First-principles data

the protonolysis reaction HfF3I(g) + HI(g) → HfF2I2(g) + HF(g) was studied in PBE0-D3(BJ)//ωB97X-D3(BJ) (remark: the same calculation in ωB97M-V missed its lab check on transition metals' reaction enthalpies), where its 298 K reaction enthalpy equals 32.3 kJ/mol.